DFT results

formula  space group  case  method  remark  result
Au  Fm$\bar{3}$m  freestanding NW (wire axis ∥ [100], D = 0.57 nm), temperature 300 K, axial current flow, 6 atoms in the 1D unit cell  PBEsol on rescaled r²SCAN geometries  not checked against measurements; partly reconstructed from the ideal cut  ballistic conductance G$_b$ 3.01 G₀; ballistic conductance normalised to cross-sectional area 0.932 ×10¹⁵ S/m²; bulk-normalized ballistic conductance per area 1.06; CRTA conductivity divided by the bulk value at identical τ 1.07
gas-phase dissociation InH(OMe) → InH + OCH3  -  -  B2GP-PLYP-D3(BJ)//ωB97X-D3(BJ)  not checked against measurements  ΔE$_{diss}$(0 K) 1.83 eV
lone Al adatom on the bare (010) face of NiSi (space group No. 62 in the Pnma setting, b shortest)  -  -  r²SCAN+rVV10  the thin slab distorts; the surface is metastable, as it has a lower form  shortest interatomic distance to Ni at the equilibrium adsorption site (lowest in energy) 2.40 angstrom; perpendicular height over the clean surface's highest atom, in the most favorable site 0.92 angstrom; Bader charge at the lowest-energy site 1.55 e; adatom local spin magnetic moment, magnitude, by Hirshfeld analysis at the energetically most favorable site 0.00 μB
regular Ga–O bond near the interface between amorphous InGaZn$_4$O$_7$ and amorphous HfO$_2$ on top of it  -  2.1 Å into the amorphous InGaZn4O7 from interface 1, total charge 0, reaction: Ga-O + H2 → Ga-H + H-O  HSE06  one path at one site in one model; the products have a lower arrangement; not checked against measurements  energy of the transition state relative to the final state 0.44 eV; energy of reaction (final minus initial state) -0.16 eV
borophosphosilicate glass with a 3:2:14 molar ratio of boron to phosphorus to silicon (model composition Si$_{28}$B$_6$P$_4$O$_{75}$)  -  reaction P=O + NH3 → P(NH2)-OH of one molecule with one P=O bond, at one 1.45 Å bond picked for a low transition state, with the attacked P bonded to O at 1.45, O at 1.56, O at 1.57 and O at 1.58 Å, and the double bond's O to P at 1.45 Å, the 2nd of 2 such  r²SCAN on r²SCAN+rVV10 geometries  not checked against measurements; the glass is a bond-switching model  reactant complex energy with respect to the isolated molecule and the empty glass -0.24 eV
elementary step C$_2$H$_5$* + * → CH$_3$* + CH$_2$* on Cu(111)  -  -  optB88-vdW//rev-vdW-DF2  not checked against measurements  energy of reaction with all species adsorbed separately 1.10 eV
gas-phase reaction BF3 + NH3 → BF2(NH2) + HF  -  -  PBE0-D3(BJ)  not checked against measurements  reaction enthalpy at 298 K 18.1 kJ mol⁻¹; entropy of reaction, ΔS$_{rxn}$ (T = 298 K, P = 1 bar) -2 J/(mol K)
B$_4$C  Cm  Cu$_{\mathrm{i}}$  r²SCAN with HSE06 band edges  a lower state may be missing  ZPL for capture of a valence-band hole (initial charge state -1) 2.70 eV; d$_{FC}$ (hole capture, initial charge state -1) 0.97 eV; photoluminescence linewidth at 300 K for recombination of a valence-band hole with the defect in charge state -1 0.60 eV
Si-N cleavage reaction in silicon nitride wet etching by aqueous OH⁻ (model cluster Si(NHSiH$_3$)$_2$(NH$_2$)-NHSiH$_3$)  -  plus 3 explicit H2O, etchant conc. 1 M, proceeding associatively  r²SCAN-D4/SMD//B3LYP-D4  this method missed its lab check; in ωB97M-V/SMD it lies below a neighboring minimum, so is no barrier from that side  Gibbs energy ΔG of the Si–N bond-breaking transition state TS3 at 25 °C referenced to infinitely separated reactants 45.5 kJ mol⁻¹
CH$_2$NH$_2$(a) → CHNH$_2$(a) + H(a) step on the C49-TiSi$_2$(021) slab terminated by Si (bulk cell with a < c < b)  -  -  harmonic transition-state theory on rev-vdW-DF2  this method missed its lab check on barriers  log10 of the forward rate constant in s⁻¹ at 200 °C 0.7; log10 of the forward rate constant in s⁻¹ at 300 °C 2.8; log10 of the forward rate constant in s⁻¹ at 400 °C 4.4; log10 of the backward rate constant in site⁻¹ s⁻¹ at 300 °C and unit coverages 5.7
M-phase (P21/c) Hf$_{0.5}$Zr$_{0.5}$O$_2$ (010) film with 6 layers of metal ions and vacuum on both sides  -  alternating Hf/Zr layers, coverage of 1 HF per 27 Å² surface cell on each side  r²SCAN+rVV10  not checked against measurements  mean bond distance from surface OH to its 2 neighbouring cations 2.16 angstrom; average q$_{Bader}$ of surface OH bound to 2 cations -0.68 e
amorphous SiO$_2$ with 4.1 OH per 100 Å² of surface  -  reaction O-H* + MoO2Cl2 → O-MoO2Cl* + HCl at a full inhibitor layer of CF3COOH (bound by CF3COOH + OH* → C2O2F3* + H2O; 3.4 per nm²), less one molecule per cell,, 1.45 nm² periodic slab, gas held at 10 Pa  transition-state theory on ωB97M-V//r²SCAN+rVV10  not checked against measurements; one patch of a glass that a learned potential made; the slab has a lower form; with estimated vibrations  Arrhenius parameter E$_a$ for the rate constant from the adsorbed state at 400 °C 0.96 eV; base-10 logarithm of the unimolecular rate constant from the adsorbed state in s⁻¹ at 400 °C 4.3; log10(k$_{rev}$/s⁻¹) at 400 °C 7.8; log10 of the reaction probability at 400 °C -7.6